SCAN+rVV10 predicts that Ba2BiBr (R-3m) has an orientationally averaged effective hole mass (harmonic average) of 0.506 mₑ.

DFT-r2SCAN gives CaGa2Se2Te2 (Cccm) ((001) in-plane biaxial strain of +2.4%) an orientationally averaged effective hole mass (harmonic average) of 0.581 mₑ, an energy difference ΔE with respect to the unstrained lattice of 8.188 meV/atom and a ⟨σ∥⟩ (tension positive) of 1.823 GPa.

TASK gives CdI3 (C2) an orientationally averaged effective hole mass (harmonic average) of 1.401 mₑ.

DFT-PBEsol gives Sc3GaAl3N7 (R3m) ([1-100] axis strained uniaxially by -1%) an orientationally averaged effective hole mass (harmonic average) of 0.659 mₑ, an energy difference ΔE with respect to the unstrained lattice of 1.258 meV/atom and a stress along the uniaxial loading direction (positive for tension) of -4.028 GPa.

DFT-r2SCAN predicts that InGa6P3As4 (R3m) has an orientationally averaged effective hole mass (harmonic average) of 0.186 mₑ.

DFT-r2SCAN gives selenium(IV) oxide (Fdd2) an orientationally averaged effective hole mass (harmonic average) of 1.754 mₑ.

PBEsol+SOC predicts that Cs2AlH5 (P4/mmm) has an orientationally averaged effective hole mass (harmonic average) of 0.898 mₑ.

DFT-r2SCAN predicts that Fr4K2ICl5 (P-3m1) (at 2 gigapascals) has an orientationally averaged effective hole mass (harmonic average) of 1.555 mₑ.

rev-vdW-DF2 predicts that SnTiBr6 (C2/m) (remark: doubtful) has an orientationally averaged effective hole mass (harmonic average) of 0.326 mₑ.

DFT-r2SCAN gives CsRbCu4Cl4I2 (Pm) (remark: doubtful) an orientationally averaged effective hole mass (harmonic average) of 2.908 mₑ.

DFT-PBEsol gives HgMgSeTe (P-4m2) an orientationally averaged effective hole mass (harmonic average) of 0.150 mₑ.

vdW-DF2 gives Si2HCl5 (P21/c) (at 1 GPa) an orientationally averaged effective hole mass (harmonic average) of 2.496 mₑ.

rev-vdW-DF2 gives Bi2SSe2 (C2/m) (at 0.5 gigapascals) an orientationally averaged effective hole mass (harmonic average) of 0.424 mₑ.

DFT-r2SCAN predicts that CaZn2O3 (Pmmn) (remark: doubtful) has an orientationally averaged effective hole mass (harmonic average) of 1.341 mₑ.

rVV10 predicts that C2H6N10O2 (P-1) ((001) plane strained biaxially by +2%, remaining dimensions unchanged) (remark: doubtful: two programs disagree under rVV10) has an orientationally averaged effective hole mass (harmonic average) of 5.884 mₑ.

DFT-PBEsol gives GaAl2As3 (P3m1) an orientationally averaged effective hole mass (harmonic average) of 0.165 mₑ.